DFT results

Within HSE06, SnSbTe (P3m1) (remark: without spin-orbit coupling) is found to have a calculated VBM–CBM gap of 0.13 eV.
Within r2SCAN, Ba2Zn5O7 (Cmc2_1) is found to have a ρ_calc of 6.19 g/cm^3, an energy above the lowest-energy combination of other phases of 35 meV atom⁻¹ and a cohesion energy of 4.20 eV/atom.
Within HSE06, InGa7O12 (P-1) is found to have an a-axis lattice thermal conductivity at 300 K (BTE, HSE06) of 9.30 W/mK, a HSE06-BTE κ_l ∥ b at 300 K of 10.02 W/mK, a BTE-predicted c-direction phonon thermal conductivity κ_ph at 300 K in HSE06 of 11.60 W/mK, a phonon MFP at 50% of cumulative κ_L at 300 K from the HSE06 Boltzmann transport equation of 99.3 nm, an average isotopically pure lattice thermal conductivity at 300 K (BTE, HSE06) of 10.45 W/mK and a fraction of the scattering of heat-carrying phonons arising from four-phonon (4ph) processes in an HSE06 Boltzmann transport calculation at 300 K of 3.5 %.
Zn2AuInSn2Te8 (P-4) (temperature: 600, bands: hse06, carriers: electrons, doping: 19) was studied in AMSET without the carriers' screening of phonons (r²SCAN's bands fitted to HSE06's, with spin-orbit coupling), where its μ_n at 600 K from AMSET equals 73 cm²/Vs, its AMSET-calculated n-type mobility at 600 K along the axis with the second-highest mobility equals 90 cm²/Vs, its ratio of POP to total scattering rate for electrons in the pristine crystal at T = 600 K equals 95 %, its intrinsic electron–polar-phonon scattering rate at 600 K equals 49.9 per ps, its electron drift mobility μ computed using AMSET at a carrier density of 10¹⁹ cm⁻³ and 600 K equals 60 cm²/Vs and its AMSET n-type conductivity at 600 K for n = 10¹⁹ cm⁻³ equals 95 S/cm.
As measured, Fe2O3 (R-3c) has a refractive index of 3.22 (hematite, at 589 nm) and a size of the birefringence of 0.28 (hematite, at 589 nm, approximate). Within r²SCAN+U with independent particles and r²SCAN+U's gap, at long wavelengths, alpha-Fe2O3 (R-3c) (gap: own, wavelength: 193, thickness: 500) is found to have a long-wavelength refractive index (IPA) of 2.53 and a Δn(ω→0) in the IPA of 0.152.
NiIr2Zn (I4/mmm) was studied in r2SCAN, where its G equals 84 GPa and its Young's modulus (Y) equals 227 GPa.
Experiment gives BaF2 (Fm-3m) a thermal conductivity of 11.7 W/(m K) (cubic, 286 K). Within Boltzmann equation in the hybrid HSE06, cubic BaF2 (Fm-3m) (temperature: 300) is found to have a HSE06-BTE ⟨κ_l⟩ at 300 K of 5.27 W/mK, a lowest principal lattice thermal conductivity (LTC) at 300 K from an HSE06 phonon BTE calculation of 5.27 W/mK, a max-to-min anisotropy ratio of the phonon thermal conductivity at 300 K from HSE06 BTE calculations of 1.00, a mean relative phonon linewidth at 300 K (BTE, HSE06) of 4.30 % and a relative coherence contribution to the lattice thermal conductivity at 300 K (BTE, HSE06) of 2.95 %.
Within HSE06, InSiAsO6 (P2/m) is found to have a calculated direct gap E_g^dir of 4.64 eV, a bandgap calculated with spin–orbit coupling (SOC) of 4.41 eV, a ρ_calc of 5.84 g/cm^3 and an energy above the lowest-energy combination of other phases of 45 meV atom⁻¹.